Calculated properties

Compound & Symmetry & Functional & Result \\
\hline
monoclinic F2 Ga5 In1 O8 & C2/m, monoclinic & rev-vdW-DF2 & density ρ 5.72 g/cm³; energy above the convex hull of competing phases 45 meV per atom \\
Ba4Zr4Al14Te & P4/mmm & r2SCAN meta-GGA & density ρ 4.14 g/cm³; energy above the convex hull of competing phases 140 meV per atom; cohesive energy E_c 4.11 eV/atom; total DOS at the Fermi energy 0.40 per eV per atom \\